Relaxed structures from a DFT study of Si3H8 adsorbed on Si-terminated NbSi2(10-12) precovered with 6.5 Br per nm²

They can include metastable forms and reference structures, such as a clean host or a free molecule. Learned potentials proposed many of the starting structures, and made any amorphous part.

A slab (Br10H8Nb27Si63), relaxed in rev-vdW-DF2 with the first 45 atoms held:
108
Lattice="14.3393 0 0 -4.658 10.7008 0 0 0 27.5" pbc="T T F"
Si 10.837 1.617 6
Si 6.56 2.243 6.037
Si -0.275 5.184 6
Si 9.787 5.81 6.037
Si 2.952 8.751 6
Si -1.325 9.377 6.037
Si 13.782 0.504 6.487
Si 2.67 4.071 6.487
Si 5.897 7.638 6.487
Nb 8.364 0.541 6.881
Si 4.105 1.081 6.863
Nb 11.592 4.108 6.881
Si 7.332 4.648 6.863
Nb 0.479 7.674 6.881
Si 10.559 8.215 6.863
Nb 0.284 2.986 7.313
Nb 3.511 6.553 7.313
Nb 6.738 10.12 7.313
Nb 1.702 0.082 7.744
Nb 4.929 3.648 7.744
Nb 8.156 7.215 7.744
Si 9.119 3.031 7.763
Si -1.993 6.598 7.763
Si 1.234 10.165 7.763
Si 12.238 1.901 8.138
Si 1.126 5.468 8.138
Si 4.353 9.035 8.138
Si 6.803 2.023 8.588
Si 2.526 2.649 8.626
Si 10.03 5.59 8.588
Si 5.753 6.216 8.626
Si -1.082 9.157 8.588
Si 8.981 9.783 8.626
Si 9.748 0.911 9.076
Si -1.364 4.478 9.076
Si 1.863 8.045 9.076
Nb 4.331 0.947 9.47
Si 0.071 1.487 9.451
Nb 7.558 4.514 9.47
Si 3.298 5.054 9.451
Nb 10.785 8.081 9.47
Si 6.525 8.621 9.451
Nb 10.589 3.393 9.901
Nb -0.523 6.96 9.901
Nb 2.704 10.526 9.901
Nb 12.008 0.492 10.273
Si 5.077 3.423 10.325
Nb 0.898 4.079 10.341
Si 8.323 7.003 10.322
Nb 4.13 7.629 10.29
Si -2.803 10.583 10.351
Si 8.208 2.3 10.705
Si 11.391 5.874 10.684
Si 0.336 9.412 10.72
Si 1.755 6.684 11.118
Si 4.958 10.202 11.137
Si 12.848 3.07 11.2
Si 5.959 5.986 11.203
Si 9.172 9.567 11.242
Si 2.671 2.419 11.268
Si 8.934 4.894 11.74
Si 5.74 1.314 11.752
Si -2.144 8.455 11.773
Nb 0.237 1.379 12.039
Nb 3.568 4.996 11.962
Si -0.819 5.409 12.013
Nb 6.737 8.523 11.986
Si 2.605 8.991 12.106
Si 10.427 1.833 12.159
Nb 3.39 0.185 12.442
Nb 6.572 3.786 12.421
Nb 9.803 7.356 12.432
Nb 8.007 0.788 12.844
Nb 11.162 4.384 12.821
Si 12.207 0.203 12.871
Si 4.449 7.52 12.88
Nb 0.168 7.863 12.869
Si 1.269 4.912 12.981
Si 4.237 2.775 13.089
Si 7.428 6.34 13.127
Si -3.641 9.911 13.152
Si 8.85 3.119 13.5
Si -2.224 6.657 13.508
Si 1.057 10.191 13.494
Si 12.476 2.38 13.827
Si 5.253 9.913 13.751
Si 2.41 6.832 13.945
Br 0.681 2.962 14.36
Br 6.402 5.146 14.902
Br 9.757 8.633 14.924
Br 3.598 1.465 14.957
Br 9.891 4.215 15.296
Br -1.001 7.449 15.344
Br 6.927 0.289 15.356
Br 5.608 9.227 15.914
Br 12.308 1.644 16.018
Br 2.742 6.37 16.146
H 1.055 0.365 16.438
H -0.33 10.277 17.619
H 2.978 3.275 17.674
H 0.588 3.7 17.76
Si 1.312 0.575 17.896
Si 1.691 2.854 18.308
H -1.793 8.522 18.425
Si -1.487 9.982 18.519
H 0.104 0.11 18.648
H 1.795 3.085 19.78
H -1.081 10.291 19.923

A slab (Br10H8Nb27Si63), relaxed in rev-vdW-DF2 with the first 45 atoms held:
108
Lattice="14.3393 0 0 -4.658 10.7008 0 0 0 27.5" pbc="T T F"
Si 10.837 1.617 6
Si 6.56 2.243 6.037
Si -0.275 5.184 6
Si 9.787 5.81 6.037
Si 2.952 8.751 6
Si -1.325 9.377 6.037
Si 13.782 0.504 6.487
Si 2.67 4.071 6.487
Si 5.897 7.638 6.487
Nb 8.364 0.541 6.881
Si 4.105 1.081 6.863
Nb 11.592 4.108 6.881
Si 7.332 4.648 6.863
Nb 0.479 7.674 6.881
Si 10.559 8.215 6.863
Nb 0.284 2.986 7.313
Nb 3.511 6.553 7.313
Nb 6.738 10.12 7.313
Nb 1.702 0.082 7.744
Nb 4.929 3.648 7.744
Nb 8.156 7.215 7.744
Si 9.119 3.031 7.763
Si -1.993 6.598 7.763
Si 1.234 10.165 7.763
Si 12.238 1.901 8.138
Si 1.126 5.468 8.138
Si 4.353 9.035 8.138
Si 6.803 2.023 8.588
Si 2.526 2.649 8.626
Si 10.03 5.59 8.588
Si 5.753 6.216 8.626
Si -1.082 9.157 8.588
Si 8.981 9.783 8.626
Si 9.748 0.911 9.076
Si -1.364 4.478 9.076
Si 1.863 8.045 9.076
Nb 4.331 0.947 9.47
Si 0.071 1.487 9.451
Nb 7.558 4.514 9.47
Si 3.298 5.054 9.451
Nb 10.785 8.081 9.47
Si 6.525 8.621 9.451
Nb 10.589 3.393 9.901
Nb -0.523 6.96 9.901
Nb 2.704 10.526 9.901
Nb 12.009 0.496 10.268
Si 5.064 3.433 10.325
Nb 0.902 4.071 10.348
Si 8.334 7.006 10.332
Nb 4.127 7.625 10.284
Si -2.811 10.579 10.354
Si 8.205 2.302 10.693
Si 11.404 5.876 10.694
Si 0.328 9.423 10.721
Si 1.749 6.66 11.126
Si 4.959 10.203 11.131
Si 12.854 3.082 11.201
Si 5.957 5.988 11.198
Si 9.167 9.541 11.211
Si 2.673 2.421 11.333
Si 5.726 1.35 11.728
Si 8.938 4.892 11.736
Si -2.143 8.387 11.682
Nb 0.236 1.362 12.044
Nb 3.576 4.984 11.966
Nb 6.731 8.525 11.989
Si -0.816 5.441 12.094
Si 2.639 8.988 12.12
Si 10.429 1.857 12.158
Nb 6.554 3.791 12.411
Nb 3.382 0.102 12.518
Nb 9.815 7.346 12.461
Nb 8.01 0.815 12.819
Nb 11.169 4.409 12.816
Si 12.187 0.233 12.859
Si 4.443 7.494 12.877
Nb 0.178 7.964 12.88
Si 1.283 4.748 12.998
Si 7.432 6.333 13.109
Si -3.714 9.859 13.153
Si 4.204 2.745 13.257
Si 1.112 10.285 13.427
Si 8.843 3.134 13.496
Si 5.243 9.941 13.737
Si 12.484 2.401 13.838
Si -2.122 6.714 13.762
Si 2.34 6.774 13.904
H 3.455 0.381 14.35
Br 0.746 2.799 14.38
H -2.538 8.188 14.584
Si -1.342 9.276 14.638
H 0.011 8.261 14.745
Br 6.41 5.18 14.876
Br 9.346 8.757 14.888
Br 6.84 0.411 15.322
Br 9.864 4.217 15.279
Br 4.005 2.833 15.559
Br -1.466 5.976 15.914
Br 5.518 9.251 15.907
Br 12.302 1.644 16.015
Br 2.688 6.434 16.117
Si -1.523 9.607 16.987
H 2.879 0.371 17.16
H -2.761 8.87 17.387
H 1.571 9.439 17.837
Si 0.27 8.911 18.338
H 0.32 7.425 18.407
H 0.019 9.463 19.704

A slab (Br10H8Nb27Si63), relaxed in rev-vdW-DF2 with the first 45 atoms held:
108
Lattice="14.3393 0 0 -4.658 10.7008 0 0 0 27.5" pbc="T T F"
Si 10.837 1.617 6
Si 6.56 2.243 6.037
Si -0.275 5.184 6
Si 9.787 5.81 6.037
Si 2.952 8.751 6
Si -1.325 9.377 6.037
Si 13.782 0.504 6.487
Si 2.67 4.071 6.487
Si 5.897 7.638 6.487
Nb 8.364 0.541 6.881
Si 4.105 1.081 6.863
Nb 11.592 4.108 6.881
Si 7.332 4.648 6.863
Nb 0.479 7.674 6.881
Si 10.559 8.215 6.863
Nb 0.284 2.986 7.313
Nb 3.511 6.553 7.313
Nb 6.738 10.12 7.313
Nb 1.702 0.082 7.744
Nb 4.929 3.648 7.744
Nb 8.156 7.215 7.744
Si 9.119 3.031 7.763
Si -1.993 6.598 7.763
Si 1.234 10.165 7.763
Si 12.238 1.901 8.138
Si 1.126 5.468 8.138
Si 4.353 9.035 8.138
Si 6.803 2.023 8.588
Si 2.526 2.649 8.626
Si 10.03 5.59 8.588
Si 5.753 6.216 8.626
Si -1.082 9.157 8.588
Si 8.981 9.783 8.626
Si 9.748 0.911 9.076
Si -1.364 4.478 9.076
Si 1.863 8.045 9.076
Nb 4.331 0.947 9.47
Si 0.071 1.487 9.451
Nb 7.558 4.514 9.47
Si 3.298 5.054 9.451
Nb 10.785 8.081 9.47
Si 6.525 8.621 9.451
Nb 10.589 3.393 9.901
Nb -0.523 6.96 9.901
Nb 2.704 10.526 9.901
Nb 12.007 0.491 10.267
Si 5.077 3.423 10.327
Nb 0.898 4.08 10.341
Si 8.323 7.002 10.324
Nb 4.13 7.628 10.29
Si -2.803 10.583 10.349
Si 8.208 2.3 10.705
Si 11.389 5.874 10.688
Si 0.337 9.412 10.718
Si 1.755 6.682 11.119
Si 4.959 10.202 11.136
Si 12.848 3.072 11.198
Si 5.96 5.984 11.206
Si 9.169 9.566 11.239
Si 2.672 2.42 11.269
Si 8.935 4.894 11.745
Si 5.74 1.317 11.751
Si -2.144 8.454 11.77
Nb 0.234 1.378 12.034
Nb 3.567 4.993 11.965
Si -0.821 5.412 12.018
Nb 6.735 8.521 11.986
Si 2.607 8.989 12.106
Si 10.429 1.832 12.158
Nb 3.39 0.184 12.438
Nb 6.572 3.784 12.425
Nb 9.802 7.36 12.437
Nb 8.007 0.788 12.841
Nb 11.165 4.384 12.829
Si 12.208 0.197 12.862
Si 4.448 7.513 12.88
Nb 0.167 7.87 12.865
Si 1.268 4.912 12.983
Si 4.232 2.768 13.099
Si 7.431 6.341 13.131
Si -3.642 9.912 13.143
Si 8.853 3.116 13.503
Si -2.227 6.664 13.515
Si 1.058 10.196 13.489
Si 5.244 9.904 13.749
Si 12.491 2.378 13.811
Si 2.405 6.832 13.947
Br 0.683 2.934 14.342
Br 6.413 5.144 14.906
Br 9.761 8.674 14.937
Br 3.573 1.438 14.964
Br 9.905 4.188 15.308
Br -1.012 7.514 15.334
Br 6.923 0.295 15.352
Br 5.581 9.205 15.911
Br 12.314 1.559 15.977
Br 2.738 6.362 16.147
H -0.778 4.589 16.552
H 2.538 3.312 17.563
H 0.909 1.52 17.672
Si -0.45 4.4 17.999
Si 1.292 2.845 18.246
H 0.007 5.725 18.531
H 10.759 4.436 18.651
H 11.753 2.273 19.117
Si 11.972 3.747 19.189
H 1.592 2.661 19.698
H 12.131 4.128 20.625

A slab (Br10H8Nb27Si63), relaxed in rev-vdW-DF2 with the first 45 atoms held:
108
Lattice="14.3393 0 0 -4.658 10.7008 0 0 0 27.5" pbc="T T F"
Si 10.837 1.617 6
Si 6.56 2.243 6.037
Si -0.275 5.184 6
Si 9.787 5.81 6.037
Si 2.952 8.751 6
Si -1.325 9.377 6.037
Si 13.782 0.504 6.487
Si 2.67 4.071 6.487
Si 5.897 7.638 6.487
Nb 8.364 0.541 6.881
Si 4.105 1.081 6.863
Nb 11.592 4.108 6.881
Si 7.332 4.648 6.863
Nb 0.479 7.674 6.881
Si 10.559 8.215 6.863
Nb 0.284 2.986 7.313
Nb 3.511 6.553 7.313
Nb 6.738 10.12 7.313
Nb 1.702 0.082 7.744
Nb 4.929 3.648 7.744
Nb 8.156 7.215 7.744
Si 9.119 3.031 7.763
Si -1.993 6.598 7.763
Si 1.234 10.165 7.763
Si 12.238 1.901 8.138
Si 1.126 5.468 8.138
Si 4.353 9.035 8.138
Si 6.803 2.023 8.588
Si 2.526 2.649 8.626
Si 10.03 5.59 8.588
Si 5.753 6.216 8.626
Si -1.082 9.157 8.588
Si 8.981 9.783 8.626
Si 9.748 0.911 9.076
Si -1.364 4.478 9.076
Si 1.863 8.045 9.076
Nb 4.331 0.947 9.47
Si 0.071 1.487 9.451
Nb 7.558 4.514 9.47
Si 3.298 5.054 9.451
Nb 10.785 8.081 9.47
Si 6.525 8.621 9.451
Nb 10.589 3.393 9.901
Nb -0.523 6.96 9.901
Nb 2.704 10.526 9.901
Nb 12.007 0.503 10.287
Si 5.096 3.45 10.32
Nb 0.89 4.074 10.348
Si 8.316 6.994 10.312
Nb 4.126 7.63 10.303
Si -2.825 10.584 10.338
Si 8.223 2.304 10.717
Si 11.393 5.853 10.672
Si 0.336 9.403 10.702
Si 1.768 6.653 11.114
Si 4.97 10.198 11.137
Si 2.624 2.387 11.228
Si 12.839 3.071 11.237
Si 5.996 6 11.155
Si 9.161 9.578 11.256
Si 5.767 1.269 11.715
Si 8.895 4.861 11.694
Si -2.141 8.476 11.709
Nb 0.228 1.37 12.025
Si -0.813 5.414 12.005
Nb 6.743 8.498 12.016
Nb 3.635 5.003 12.096
Si 2.572 9.019 12.079
Si 10.38 1.855 12.224
Nb 3.368 0.163 12.395
Nb 6.552 3.771 12.416
Nb 9.826 7.323 12.388
Nb 8.002 0.809 12.837
Nb 0.151 7.866 12.843
Si 12.21 0.196 12.866
Nb 11.111 4.456 12.874
Si 4.398 7.607 12.902
Si 4.212 2.626 12.99
Si 1.27 4.904 12.996
Si 7.494 6.294 13.165
Si -3.694 9.864 13.254
Si -2.213 6.744 13.454
Si 1.028 10.188 13.486
Si 12.387 2.387 13.799
Si 8.801 3.165 13.765
Si 5.251 9.936 13.767
Si 2.351 6.923 13.945
H 9.645 7.414 14.303
Br 0.562 2.945 14.381
H 12.047 3.964 14.415
Br 5.205 4.899 14.489
H 8.045 5.756 14.682
Si 9.734 5.797 14.664
Br 3.521 1.454 14.914
Br 6.871 0.272 15.329
Br -1.069 7.553 15.321
Br -4.048 9.974 15.519
Br 12.073 1.664 15.946
Br 5.561 9.217 15.925
Br 8.604 3.17 16.119
Br 2.557 6.542 16.18
Si 10.019 6.199 16.992
H -1.529 4.662 17.052
H 10.431 7.628 17.132
H 8.678 6.034 17.63
Si 11.678 4.875 18.001
H 11.145 3.567 18.471
H -2.154 5.652 19.174

A slab (Br10H8Nb27Si63), relaxed in rev-vdW-DF2 with the first 45 atoms held:
108
Lattice="14.3393 0 0 -4.658 10.7008 0 0 0 27.5" pbc="T T F"
Si 10.837 1.617 6
Si 6.56 2.243 6.037
Si -0.275 5.184 6
Si 9.787 5.81 6.037
Si 2.952 8.751 6
Si -1.325 9.377 6.037
Si 13.782 0.504 6.487
Si 2.67 4.071 6.487
Si 5.897 7.638 6.487
Nb 8.364 0.541 6.881
Si 4.105 1.081 6.863
Nb 11.592 4.108 6.881
Si 7.332 4.648 6.863
Nb 0.479 7.674 6.881
Si 10.559 8.215 6.863
Nb 0.284 2.986 7.313
Nb 3.511 6.553 7.313
Nb 6.738 10.12 7.313
Nb 1.702 0.082 7.744
Nb 4.929 3.648 7.744
Nb 8.156 7.215 7.744
Si 9.119 3.031 7.763
Si -1.993 6.598 7.763
Si 1.234 10.165 7.763
Si 12.238 1.901 8.138
Si 1.126 5.468 8.138
Si 4.353 9.035 8.138
Si 6.803 2.023 8.588
Si 2.526 2.649 8.626
Si 10.03 5.59 8.588
Si 5.753 6.216 8.626
Si -1.082 9.157 8.588
Si 8.981 9.783 8.626
Si 9.748 0.911 9.076
Si -1.364 4.478 9.076
Si 1.863 8.045 9.076
Nb 4.331 0.947 9.47
Si 0.071 1.487 9.451
Nb 7.558 4.514 9.47
Si 3.298 5.054 9.451
Nb 10.785 8.081 9.47
Si 6.525 8.621 9.451
Nb 10.589 3.393 9.901
Nb -0.523 6.96 9.901
Nb 2.704 10.526 9.901
Nb 12.007 0.491 10.267
Si 5.077 3.423 10.327
Nb 0.898 4.08 10.341
Si 8.323 7.001 10.324
Nb 4.13 7.628 10.29
Si -2.803 10.582 10.349
Si 8.208 2.3 10.705
Si 11.389 5.874 10.688
Si 0.337 9.413 10.717
Si 1.756 6.682 11.119
Si 4.959 10.202 11.136
Si 12.848 3.072 11.198
Si 5.959 5.983 11.206
Si 9.169 9.566 11.238
Si 2.671 2.42 11.269
Si 8.935 4.894 11.745
Si 5.74 1.317 11.752
Si -2.144 8.454 11.769
Nb 0.234 1.377 12.033
Nb 3.567 4.993 11.966
Si -0.821 5.413 12.019
Nb 6.734 8.52 11.986
Si 2.607 8.99 12.105
Si 10.429 1.832 12.158
Nb 3.39 0.185 12.438
Nb 6.572 3.784 12.425
Nb 9.802 7.36 12.437
Nb 8.008 0.788 12.841
Nb 11.165 4.384 12.83
Si 12.208 0.196 12.862
Si 4.447 7.512 12.88
Nb 0.167 7.872 12.864
Si 1.267 4.91 12.983
Si 4.232 2.768 13.099
Si 7.431 6.341 13.131
Si -3.642 9.912 13.143
Si 8.853 3.116 13.503
Si -2.228 6.666 13.515
Si 1.058 10.197 13.488
Si 5.244 9.902 13.749
Si 12.49 2.377 13.811
Si 2.404 6.831 13.947
Br 0.682 2.931 14.344
Br 6.414 5.144 14.906
Br 9.759 8.674 14.936
Br 3.573 1.439 14.966
Br 9.905 4.189 15.308
Br -1.016 7.529 15.33
Br 6.923 0.295 15.352
Br 5.578 9.201 15.91
Br 12.311 1.551 15.974
Br 2.736 6.356 16.147
H -0.86 4.595 16.485
H 2.391 3.3 17.563
H 0.74 1.554 17.883
Si -0.561 4.484 17.947
Si 1.154 2.924 18.315
H -0.087 5.83 18.409
H 10.666 4.757 18.599
H 11.476 2.509 19.019
Si 11.817 3.958 19.125
H 1.484 2.883 19.772
H 12 4.297 20.568
